According to r²SCAN, an O atom (bonded to 3 Ga; 3.61 Å from the defect) at interstitial H (charge -1; as a hydroxyl; nearest metals In at 2.6 Å, Zn at 2.6 Å, Ga at 3.0 Å, Ga at 3.0 Å and Ga at 3.1 Å) in a-InGaZnO4 at a low density of 5.24 g/cm³ (remark: such values missed their lab check; a learned potential made the glass; metals trap two of the electrons, and in HSE06 such forms are almost never as stable as charge +1) has a ¹⁷O quadrupolar coupling constant C_Q of 5.94 MHz and an EFG tensor asymmetry of 0.28.
According to LAK on r2SCAN geometries, an O atom (bonded to 3 In at 2.04 to 2.10 Å) (the 3rd highest in coupling of 3 such) in a-In2O3 (non-defective cell, melt-quench realization 1) (remark: such values missed their lab check; a learned potential made the glass) has a ¹⁷O quadrupolar coupling constant C_Q of 3.23 MHz.
According to LAK on r2SCAN geometries, an O atom (bonded to 1 Ga and 2 Zn; 1.86 Å from the defect) at interstitial H (charge +1; as a hydroxyl; nearest metals Ga at 2.3 Å, Zn at 2.6 Å, Ga at 2.7 Å, Zn at 2.9 Å and Zn at 3.1 Å) in amorphous oxide of Ga and Zn in the atomic ratio 1:5 (remark: such values missed their lab check; a learned potential made the glass; the sign means little, as η is near 1) has a ¹⁷O quadrupolar coupling constant C_Q of 3.39 MHz.
According to r²SCAN, an O atom (bonded to 3 In and 1 Ga at 1.87 to 2.64 Å) in amorphous In-Ga oxide (In:Ga = 2:1) (defect-free, quenched sample 2) (remark: such values missed their lab check; a learned potential made the glass) has a ¹⁷O quadrupolar coupling constant C_Q of 3.25 MHz and an EFG tensor asymmetry of 0.71.